| Formula | System | Method | Remark | Result |
|---|---|---|---|---|
| Ru(0001) surface with a 1/4 ML p(2×2) oxygen adlayer in hcp hollow sites | surface Ru atom (bonded to 9 Ru, and to O of the adsorbate; 1.2 Å below the adsorbate-free surface's top heavy atom) beside intact adsorbed iPrOH, adsorption density 0.99 nm⁻² | PBEsol ΔSCF on r2SCAN+rVV10 geometries | - | binding energy Eb of the ruthenium 3d5/2 level with respect to the Fermi energy after calibration to one experimental line 279.77 eV; ruthenium 3d5/2 core-electron binding energy shift (ΔCEBE) from the same level in the substrate -0.23 eV |
| pristine RuAl (110) facet | surface Ru atom (bonded to 6 Al and 4 Ru, and to F of the adsorbate; level with the adsorbate-free surface's top heavy atom) beside intact adsorbed MoF6, adsorption density 1.00 nm⁻² | r2SCAN ΔSCF on r2SCAN+rVV10 geometries | its lab check passed, but had no case like this; partly dissociated, with a bond stretched by over 18%; its calibration, in a metal, may not carry over; at best metastable, as a reacted form is lower | binding energy Eb of the ruthenium 3d5/2 level with respect to the Fermi energy after calibration to one experimental line 278.61 eV |